DFT results

Compound  Space group  Theory  Formation energy [eV/atom]  experimental value
thallium barium oxide Tl2Ba2O3  R-3m  r2SCAN+rVV10  -1.9  -
BaLa2NiS2  P-3m1  DFT-r2SCAN  -1.6  -
K3WO5  Cmc21  r2SCAN+U  -2.0  -
calcium cadmium oxide Ca9CdO10  C2/m  DFT-r2SCAN  -3.0  -
Sn4Ge4Cl3F13  P1  r2SCAN+rVV10  -2.1  -
Ca3TeO6  R-3  r2SCAN+rVV10  -2.7  -
β-AuSe  C2/m  r2SCAN+rVV10  -0.1  formation enthalpy -1.9 kcal/mol (α, 298 K)
yttrium magnesium tantalum nitride YMgTa2N5  Cmcm  DFT-HSE06  -1.3  -
trirutile Al2TeO6  -  r2SCAN+rVV10  -2.5  -
magnesium chromium oxide MgCr2O7  R-3m  DFT-r2SCAN  -2.0  -
sodium calcium silicide Na2CaSi  F-43m  DFT-r2SCAN  -0.1  -
Lu7Pt16Cu8Be  P4/mmm  DFT-r2SCAN  -0.9  -